DFT results

When Ag2O3 (Fdd2) (at 600 K) is calculated with r2SCAN meta-GGA, the phonon thermal conductivity along the a axis is 15 W/(m K), the κ_lat (b axis) is 11 W/(m K) and the κ_lat (c axis) is 5.7 W/(m K).
When Al2TeS2 (I4_1md, no. 109) (temperature: 300 K) is calculated with r²SCAN+rVV10, the κ_L is 5.4 W/(m K), the phonon thermal conductivity of the isotopically pure crystal is 5.5 W/(m K), the κ_ph with boundary scattering for 100 nm grains is 2.6 W/(m K), the phonon thermal diffusivity D_ph is 3.8 mm²/s, the C_V per unit volume is 1.42 MJ/(m³ K) and the anharmonic phonon line width in % of frequency (heat-capacity-weighted average) is 0.93.
When the potassium platinum selenide K2PtSe2 (Immm, no. 71) (temperature: 300 K) is calculated with r²SCAN+rVV10, the phonon thermal conductivity along the a axis is 6.2 W/(m K), the κ_lat (b axis) is 1.7 W/(m K) and the κ_lat (c axis) is 1.7 W/(m K).
When MnGeSe3 (R-3) (at 300 K) is calculated with r²SCAN+rVV10 (remark: metallic, and in good metals electrons carry most of the heat; the lattice part leaves out scattering by electrons, so may be too high), the phonon thermal conductivity along the a axis is 5.0 W/(m K), the κ_lat (b axis) is 5.0 W/(m K) and the κ_lat (c axis) is 1.0 W/(m K).